Simulation summary

A C atom (in C3H8Si; bonded to 3 H and Si; one of 2 alike) of the adsorbed product of the step O-SiMe3* + H → O-SiMe2(CH2)* + H2 (earlier: SiMe3(NMe2) binds at O-H and loses NMe2 as HNMe2) on α-cristobalite SiO2(101) with 4.9 single silanols per nm² (coverage 0.61 per nm²) was studied in r²SCAN ΔSCF on r²SCAN+rVV10 geometries (remark: not checked against measurements; the product may have lower forms), where its EB(C 1s) − EB(C 1s of C bonded to 3 H and one Si in SiMe3(NMe2) gas) equals 0.03 eV, its initial-state C 1s binding-energy shift vs. C bound to 3 H and Si in gas-phase (dimethylamino)trimethylsilane (DMATMS) equals 0.58 eV and its final-state component of the C 1s CLS vs C bonded to 3 H and Si in Me3SiNMe2(g) equals -0.55 eV.